{"formula": "dinickel silicide", "sg": "Pnma", "case": "cleavage along the (001) plane, Co2Si-type, b < a < c, cleaved between atomic layers 0.63 Å apart, both faces Ni-terminated", "xc": "DFT (r2SCAN)", "traction (at a rigid opening of 1.05 Å) [GPa]": 24.7, "traction (at a rigid opening of 1.4 Å) [GPa]": 16.4, "traction (at a rigid opening of 1.9 Å) [GPa]": 9.25, "traction (at a rigid opening of 2.6 Å) [GPa]": 4.11, "traction (at a rigid opening of 3.6 Å) [GPa]": 1.21}
{"formula": "gas-phase protolysis NbCp(CO)4 + CH3OH → Nb(CH3O)(CO)4 + CpH", "xc": "r²SCAN-D4//ωB97X-D3(BJ)", "remark": "the same calculation in ωB97M-V missed its lab check on activation energies; the saddle lies below the separated products", "activation enthalpy at 298 K (from separated reactants, singlet path) [kJ/mol]": 90.4}
{"formula": "face-centered cubic gold", "case": "substitutional P dopant", "xc": "DFT-PBEsol", "remark": "this method missed its lab check", "lowest principal value of the elastic dipole (positive if it expands the crystal) [eV]": 0.0, "middle principal value of the elastic dipole (positive if it expands the crystal) [eV]": 0.0, "highest principal value of the elastic dipole (positive if it expands the crystal) [eV]": 0.4}
{"formula": "Cu diffusion along the (10-11)[1-210] symmetric tilt grain boundary in hcp Ru", "xc": "DFT-PBEsol", "remark": "the same calculation in r2SCAN missed its lab check", "segregation energy from its most stable site in bulk Ru (negative if bound) [eV]": -0.56}
{"formula": "a 3-atom Ti cluster on monolayer 1T-PtSe2", "case": "lowest form found, including any reaction with the surface", "xc": "r²SCAN+rVV10", "remark": "this method missed its lab check; an atom lies within the surface; it reacts with the surface, and a lower structure may well be missing", "binding energy per atom against isolated adatoms (positive if bound) [eV]": 0.65, "energy per atom relative to the bulk metal [eV]": -1.38, "binding energy per atom against free atoms (positive if bound) [eV]": 6.26}
{"formula": "the reaction (CH3)2NNH2* → CH3N(CH3)NH* + H* on Pt(111)", "xc": "r²SCAN+rVV10//rev-vdW-DF2", "remark": "not checked against measurements", "reaction energy (each species adsorbed separately) [eV]": -0.28}
{"formula": "amorphous In-Ga mixed oxide with a molar In-to-Ga ratio of 1:1", "case": "O atom (neighbours Ga at 1.91 Å (which has 4 O), Ga at 1.97 Å (5 O), In at 2.11 Å (5 O)), quenched structure 7, no defects", "xc": "HSE06 ΔSCF on r²SCAN geometries", "remark": "not checked against measurements; a learned potential made the glass", "core-level O 1s binding-energy shift (relative to its element's mean in the defect-free film) [eV]": -0.38}
{"formula": "reaction SiH2Cl2* → SiH2Cl* + Cl* on Si-terminated IrSi(011) (axes b < a < c) precovered with 8.9 Cl per nm²", "case": "A = 1.57 nm²", "xc": "RPBE//rev-vdW-DF2", "remark": "not checked against measurements; the layer rearranges into a higher form than its reference, and a lower one may exist", "reaction energy (each species adsorbed separately) [eV]": 1.56}
{"formula": "CH3O* → HCHO* + H* on the N-terminated ε-TaN(10-11) surface", "xc": "RPBE//rev-vdW-DF2", "remark": "not checked against measurements", "reaction energy (each species adsorbed separately) [eV]": -0.53}
{"formula": "Zn/Sn co-substituted wurtzite GaN with cation-site fractions of 25% Zn and 25% Sn", "case": "stress-free, single Ga24Zn12Sn12N48 special quasirandom structure, collective polarization reversal through the hexagonal-BN-like intermediate", "xc": "HSE06 on r²SCAN+rVV10 geometries", "remark": "not checked against measurements", "switching barrier [meV per formula unit]": 354.4}
{"formula": "amorphous In-Zn mixed oxide with a molar In-to-Zn ratio of 2:1", "case": "Zn atom (bonded to 4 O; 3.59 Å from the defect) at an O vacancy (charge 0; the missing O was bonded to 3 In and 1 Zn; nearest metals In at 1.2 Å, In at 2.2 Å, In at 2.4 Å, Zn at 2.6 Å and In at 3.6 Å)", "xc": "DFT (r2SCAN)", "remark": "not checked against measurements; a learned potential made the glass; it may ionize in a larger cell; with the core hole its sign may differ", "initial-state Zn 1s binding-energy shift (relative to its element's mean in the defect-free film) [eV]": 0.23, "initial-state Zn 1s binding-energy shift (relative to the same atom without the defect) [eV]": 0.05}
{"formula": "(10-10)-oriented GaN with one Ga–OH bond per surface Ga and one N–H bond per surface N", "case": "etch step *Ga + *NH + HF(g) + H2O(g) → *Ga-F + *NH-H + H2O(g) (HF splitting its H-F bond over Ga and NH, with H2O as the proton's relay), in-plane cell area of 0.99 nm²", "xc": "HSE06-D3(BJ)//r²SCAN+rVV10", "remark": "not checked against measurements", "co-adsorption energy of both molecules before reaction (negative if bound) [eV]": -1.23}
{"formula": "otherwise adsorbate-free β2(2×4) InAs(001)", "case": "reaction H* + H* → H2(g) (recombinative desorption) at a threefold atom at the trench's edge and the dimer atom that it bears (In-H and As-H), surface supercell of 2.96 nm²", "xc": "transition-state theory on HSE06-D3(BJ)//r²SCAN+rVV10", "remark": "r2SCAN+rVV10 missed its lab check on barriers", "log10 of the rate constant of crossing the barrier in s⁻¹ (400 °C)": 2.1, "log10 of the rate constant of crossing the barrier in s⁻¹ (550 °C)": 4.2, "log10 of the rate constant of crossing the barrier in s⁻¹ (700 °C)": 5.6}
{"formula": "ordered Ga0.5Al0.5Sb", "sg": "P-4m2", "case": "interstitial N, alloy with ordered site occupancies", "xc": "hybrid DFT (HSE06)", "remark": "a lower state may be missing; this method missed its lab check", "highest stable charge [e]": 0.00, "lowest stable charge [e]": -1}
{"formula": "a bilayer of GaSe-type Ga2SSe (Se-Ga-Ga-S from the bottom) on ZrS2 in AbC BccB stacking", "case": "sites lettered from the bottom, anions in capitals, strained to a common lattice", "xc": "rev-vdW-DF2", "remark": "not checked against measurements", "electrostatic potential step (vacuum above minus below) [mV]": -180.0, "interlayer shear mode of rigid layers [cm-1]": 13.0, "interlayer breathing mode of rigid layers [cm-1]": 33.2}
{"formula": "Si3≡C• center with its central C replaced by B near the polar-face 4H-SiC/SiO2 interface", "case": "4H-SiC(000-1) C-face/SiO2, interface no. 2, 1.0 Å on the semiconductor side", "xc": "HISS", "remark": "one site in one model; shallow levels aren't counted", "stable charge with the Fermi level at the VBM of 4H-SiC [e]": 1, "stable charge with the Fermi level at the CBM of 4H-SiC [e]": -1}
{"formula": "trimethylindium adsorbed on clean ZrN(100)", "case": "molecular adsorbate, areal density 0.73 nm⁻²", "xc": "rev-vdW-DF2", "remark": "the same calculation in r2SCAN+rVV10 missed its lab check; at best metastable, as a reacted form is lower in r2SCAN+rVV10", "adsorption energy (negative if bound) [eV]": -1.51}
{"formula": "Nb", "sg": "Im-3m", "case": "interstitial Ir", "xc": "PBEsol on r²SCAN geometries", "remark": "not checked against measurements", "solution energy (against bulk Ir) [eV]": 2.29}
{"formula": "rutile titanium(IV) oxide", "sg": "P42/mnm", "case": "Co substitutional on Ti, charge -2, spin 3/2, about D2h symmetry, nucleus: O with 2 Ti at 1.86 to 1.87 Å and 1 Co at 2.08 Å, 2.08 Å from the atom with the most spin, mean of 4 alike", "xc": "PBEsol on HSE06 geometries", "isotropic ¹⁷O hyperfine coupling a [MHz]": -12.2, "axial ¹⁷O hyperfine coupling b (A∥ = a + 2b) [MHz]": -2.66, "quadrupole coupling eQVzz/h of ¹⁷O [MHz]": 1.14, "net spin on the atom (in its Voronoi cell) [electrons]": 0.056}
{"formula": "bixbyite diindium trioxide", "case": "Br substitutional on O, charge +2, spin 1/2, about C1 symmetry, nucleus: In with 6 O at 2.08 to 2.30 Å, 2.3 Å from the atom with the most spin", "xc": "PBEsol on HSE06 geometries", "remark": "the isotropic part lacks core polarization", "isotropic ¹¹⁵In hyperfine coupling a [MHz]": -130, "axial ¹¹⁵In hyperfine coupling b (A∥ = a + 2b) [MHz]": 5.66}
{"formula": "thermal ALD of NiSi on Ni/Si-terminated NiSi(010) (axes b < a < c) from Ni(Me-amd)2, then Si2Cl6, then H2", "case": "doses: 10 Pa for 2 s then 100 Pa for 10 s then 100 Pa for 10 s, with 5 s purges, Me-amd: N,N'-dimethylacetamidinate", "xc": "a mean-field microkinetic model on optB88-vdW//rev-vdW-DF2 (worse than guessing on published processes)", "remark": "this model missed its lab check; growth from the precursor alone may be false; the precursor already loosens a ligand as it lands; the model has no sink for the precursor's carbon, so any that stays limits growth; saturation is unsure, as dense layers rebuild the surface; no growth of NiSi, with solid C favoured; that may be false, as this functional puts deposition too far uphill", "net Ni growth per cycle (100 °C) [atoms/nm²]": 0.00, "net Si growth per cycle (100 °C) [atoms/nm²]": 0.00}
{"formula": "amorphous In-Ga mixed oxide with a molar In-to-Ga ratio of 2:1", "case": "O atom (neighbours In at 2.10 Å (which has 6 O), In at 2.19 Å (6 O), In at 2.34 Å (6 O), In at 2.38 Å (6 O)), defect-free, melt-quenched sample 7, broadened by 1 eV, energy scale aligned to the experimental peak of ZnO", "xc": "r²SCAN with a full core hole", "remark": "such values missed their lab check; a learned potential made the glass", "onset of the O K-edge absorption (where the cross-section reaches 0.25 Mb) [eV]": 531.40, "centroid of the O K-edge absorption (over 528 to 548 eV) [eV]": 537.77, "peak energy of the O K-edge absorption (1st of 3 peaks) [eV]": 533.8, "peak energy of the O K-edge absorption (2nd of 3 peaks) [eV]": 536.8, "peak energy of the O K-edge absorption (3rd of 3 peaks) [eV]": 539.6}
{"formula": "CaTiO3–CaHfO3 perovskite superlattice with (001) orientation", "case": "stress-free P21 phase, 1 cation planes alternating with 1, pseudocubic frame with a ≤ b", "xc": "r²SCAN+rVV10", "remark": "this method missed its lab check; the cell is polar, so this may be a frozen ferroelectric's response", "soft-mode frequency along a [cm-1]": 99, "soft-mode frequency along b [cm-1]": 147, "soft-mode frequency along c [cm-1]": 132, "soft-mode share of the ionic permittivity along a": 0.12, "soft-mode share of the ionic permittivity along b": 0.16, "soft-mode share of the ionic permittivity along c": 0.10}
{"formula": "Co_i in amorphous ZrSiO4", "case": "defect charge +2, E_F at mid-gap, mean over cells (lowest-energy site in each)", "xc": "DFT (r2SCAN)", "remark": "not checked against measurements; a learned potential made the glass", "solution energy (against bulk Co) [eV]": 0.13, "solution energy (against a free Co atom) [eV]": -4.50}